First-principles data

Q: What does r²SCAN give for a neutral oxygen interstitial defect in La₃Pt₂Zn₄ (C2/m) (supercell of 27 atoms)?
A: The largest shift of a host atom is 0.341 Å.

Q: What does r²SCAN give for a neutral native sodium interstitial in Na₂RhF₆ (P3̄1m) (supercell of 27 atoms)?
A: The largest shift of a host atom is 1.881 Å.

Task: estimate the r²SCAN result for a neutral native calcium interstitial in SrCaNI (R3m) (supercell of 28 atoms).
Answer: largest shift of a host atom 0.554 Å

Q: What does r²SCAN give for a neutral carbon interstitial defect in SrCuGaSi₂ (I4̄m2) (supercell of 25 atoms)?
A: The largest shift of a host atom is 0.556 Å.

Task: estimate the r²SCAN result for a neutral oxygen interstitial defect in Hf₅ZrN₅ (C2/m) (supercell of 44 atoms).
Answer: largest shift of a host atom 0.103 Å

Q: What does r²SCAN give for a neutral native yttrium interstitial in YRuIn₅ (P4/mmm) (supercell of 28 atoms)?
A: The largest shift of a host atom is 0.311 Å.

Q: What does HSE give for the neutral potassium vacancy (4-fold site) in K₆Fe₂O₅ (Cm) (supercell of 26 atoms)?
A: The largest shift of a host atom is 3.356 Å.

Q: What does r²SCAN give for the neutral silicon vacancy (site 4 of 5) in Si₅C₇ (Pm) (supercell of 24 atoms)?
A: The largest shift of a host atom is 0.686 Å.

Q: What does r²SCAN give for a neutral N vacancy (site 5 of 8) in In3Al5N8 (Cm) (48-atom cell)?
A: The largest shift of a host atom is 0.194 Å.

Q: What does r²SCAN give for a neutral C interstitial in Ti6PtIn (Pm-3) (32-atom cell)?
A: The largest shift of a host atom is 0.431 Å.

Q: What does r²SCAN give for a neutral native antimony interstitial in Pd₇InSb₂As₂ (C2/m) (supercell of 48 atoms)?
A: The largest shift of a host atom is 2.695 Å.

Task: estimate the r²SCAN result for a neutral Au interstitial in Au5Ag7 (Pmm2) (36-atom cell).
Answer: largest shift of a host atom 2.156 Å

Q: What does r²SCAN give for a neutral native antimony interstitial in In₄AsSb₃ (Pm) (supercell of 32 atoms)?
A: The largest shift of a host atom is 1.343 Å.

Task: estimate the r²SCAN result for a neutral oxygen interstitial defect in beta-RhBi₂ (supercell of 24 atoms).
Answer: largest shift of a host atom 0.247 Å

Q: What does GGA-PBEsol give for a neutral hydrogen interstitial defect in K₂MnSe₂ (Ibam) (supercell of 30 atoms) (remark: not the ground state)?
A: The largest shift of a host atom is 0.396 Å.

Q: What does GGA-PBEsol give for the neutral silicon vacancy (site 7 of 9) in Sn₆GeSi₉ (Cm) (supercell of 48 atoms)?
A: The largest shift of a host atom is 2.181 Å.

Task: estimate the GGA-PBEsol result for a neutral Te interstitial in U2O2Te (I4/mmm) (25-atom cell).
Answer: largest shift of a host atom 1.341 Å

Q: What does r²SCAN give for a neutral N interstitial in CoAl2 (P4/mmm) (24-atom cell)?
A: The largest shift of a host atom is 0.123 Å.

Task: estimate the GGA-PBEsol result for a neutral O interstitial in Ca2ScPt4Si3 (C222) (30-atom cell).
Answer: largest shift of a host atom 1.444 Å

Task: estimate the r²SCAN result for a neutral nitrogen interstitial defect in Y₃PdZn₂ (P4/mmm) (supercell of 24 atoms).
Answer: largest shift of a host atom 0.249 Å

Task: estimate the r²SCAN result for a neutral oxygen interstitial defect in Pt₃Pd₃GeSi₂ (P3) (supercell of 27 atoms).
Answer: largest shift of a host atom 0.547 Å

Q: What does r²SCAN give for a neutral H interstitial in Mn6CN2 (P-31m) (27-atom cell)?
A: The largest shift of a host atom is 0.066 Å.

Task: estimate the HSE result for the neutral phosphorus vacancy in KPO₂F₂ (Pnma) (supercell of 24 atoms).
Answer: largest shift of a host atom 2.205 Å

Task: estimate the r²SCAN result for a neutral native barium interstitial in Ba₂Sr₇ (P3̄m1) (supercell of 36 atoms).
Answer: largest shift of a host atom 1.571 Å